First-principles data

BiSbSeTe2 (space group R3m)
functional: optB86b-vdW
remark: doubtful: it includes the strain energy of another functional's geometry
E_f: -0.24 eV atom⁻¹

Ti4CdAlC2 (space group P-6m2)
functional: DFT (PBEsol)
bulk modulus B0: 137 GPa